Simulation summary

[r²SCAN+rVV10] a free-standing (100) film of 4 cation layers cut from anatase (I41/amd) TiO2, bare (remark: not checked against measurements): CN_eff (cation layer 1 from the surface, two-face average) = 4.6, CN_eff (cation layer 2 from the surface, two-face average) = 5.6
[r²SCAN ΔSCF on HSE06 geometries] SiO₂ on the Si₃N₄ substrate, N atom (bonded to 3 Si at 1.71 to 1.76 Å; 1.8 Å from the defect's centre; 2.2 Å into the amorphous Si3N4 from the interface) at a Si dangling bond (backed by two N and one O) (charge +1; 1.9 Å into the amorphous Si3N4 from the interface) in a stack (remark: atoms' shifts narrowly missed their lab check; one small model of the interface): N 1s chemical shift relative to the same atom in the absence of the defect = 1.17 eV
[DFT-r2SCAN] amorphous InGaZnO₄, O atom (bonded to 1 In, 1 Ga and 1 Zn; 3.99 Å from the defect) at interstitial H (charge +1; as a hydroxyl; nearest metals Zn at 2.3 Å, Zn at 2.5 Å, In at 2.5 Å, In at 2.6 Å and In at 2.8 Å) (remark: not checked against measurements; a learned potential made the glass; without the cell's charged background, about 0.2 eV higher per unit of positive charge; with the core hole its sign may differ): initial-state O 1s binding energy relative to the average for oxygen in the defect-free film = -0.31 eV, initial-state contribution to the O 1s binding energy shift, referenced to the same atom with no defect present = -0.07 eV
[transition-state theory on HSE06-D3(BJ)//r²SCAN+rVV10] a-Ta₂O₅ with a surface OH coverage of 4.7 per nm², reaction O-H* + Ru(PhEt)(Et-chd) → O-Ru(Et-chd)(PhEt·H)* (Ru(PhEt)(Et-chd) = (1-ethyl-1,4-cyclohexadiene)(ethylbenzene)ruthenium), A = 1.27 nm², P = 10 Pa (remark: r2SCAN+rVV10 missed its lab check on sticking probabilities; a lower path may exist; one patch of a glass that a learned potential made; the slab has a lower form; with estimated vibrations): log10(k/s⁻¹) from the adsorbed state at 250 °C = 1.1
[DFT-HSE06] O vacancy with added NH near the a-Al₂O₃/a-InGaZn₄O₇ interface, 0.1 Å into the a-Al₂O₃ from interface 1 (remark: one site in one model; the passivant doesn't stay bonded at the defect): total spin moment in charge state 0 = 0.00 μB
[rev-vdW-DF2//r²SCAN+rVV10] clean Cu(100) surface after uptake of 3.9 Br atoms/nm², removal of one surface atom as CuBr2(g), periodic surface cell, 1.01 nm² in area (remark: not checked against measurements; an upper bound): removal energy at the easiest site found, with any ligands taken from the surface = 4.64 eV
[HSE06 on r²SCAN geometries] 3C-SiC (space group F-43m) doped with 1.8×10²¹ cm⁻³ Ga occupying 3.7% of the C sites, without spin-orbit coupling, periodic arrangement of neutral dopant atoms, undoped bulk r2SCAN cell dimensions (remark: not checked against measurements; the valence band edge is ill-defined): calculated mean energy of the second-lowest minority-spin Ga p level in the gap (above the valence band edge) = 1.76 eV, calculated bottom of the second-lowest minority-spin Ga p level in the gap (above the valence band edge) = 1.76 eV, calculated top of the second-lowest minority-spin Ga p level in the gap (above the valence band edge) = 1.76 eV, filling of the second-lowest minority-spin Ga p level in the gap = 38 %, share on Ga of the second-lowest minority-spin Ga p level in the gap = 31 %
[DFT-r2SCAN] yttrium-doped zinc blende Al₀.₈₃Sc₀.₁₇N, 8.33 at.% on the cation sublattice, stress-free, Al₃₆Sc₈Y₄N₄₈ SQS supercell, one configuration (remark: the same calculation in HSE06 missed its lab check): calculated band gap (counting any defect levels) = 3.33 eV